First-principles data

Compound  Space group  Theory  Remark  Maximum zone-center phonon frequency (no LO-TO splitting) [cm-1]
Mn2NiS2Se  P3m1  PET-OMat-S (machine-learned potential)  without LO-TO splitting  271